Calculated properties

Crystal; System; Method; Remark; net growth per cycle of iridium at a deposition temperature of 300 °C [atoms/nm²]; net growth per cycle of iridium at a deposition temperature of 400 °C [atoms/nm²]
thermal Ir ALD on Ir(100) using (MeCp)Ir(COD) followed by H₂; doses: 10 Pa for 2 s then 100 Pa for 10 s, with 5 s purges, cod: 1,5-cyclooctadiene; a mean-field microkinetic model on rev-vdW-DF2 (worse than guessing on published processes); "this model missed its lab check; the model has no sink for the precursor's carbon, so any that stays limits growth; self-limited growth"; 0.28; 0.58